Calculated properties

[PBEsol ΔSCF on r2SCAN+rVV10 geometries] clean W(110) surface, surface W atom (bonded to 10 W, and to C of the adsorbate; level with the adsorbate-free surface's top heavy atom) beside intact adsorbed aniline, adsorption density 0.88 nm⁻² (remark: its lab check passed, but had no case like this): core-level W 4f7/2 binding energy (from the Fermi level, calibrated to one measured line) = 31.19 eV, core-level W 4f7/2 binding-energy shift (relative to the substrate's own line) = -0.21 eV